Computed values

| formula | space group | theory | net magnetic moment μ [μB/atom] |
|---|---|---|---|
| Sr2YbMoO6 | P21/c | r2SCAN+U | 0.00 |